Within r2SCAN, Ti2Ni2AlBi (I-42d) is found to have an electron effective mass m* of 0.90 m₀.
C15H17IO3 (P-1) was studied in r2SCAN+rVV10, where its electron effective mass m* equals 10.00 m₀.